## isolated slab with 3 metal-atom layers built from bulk antipolar Pbca Hf0.5Zr0.5O2 in the (210) orientation, indexed with a = 10.0 Å, b = 5.2 Å, c = 5.1 Å, alternating Hf/Zr layers, no adsorbates
r2SCAN+rVV10 results
remark: not checked against measurements; it may have no barrier to the lower form; only metastable
magnitude of the lateral cation–anion polar displacement at the film's mid-thickness: 0.088 Å
out-of-plane cation–anion polar displacement magnitude δ⊥ at the film center: 0.086 Å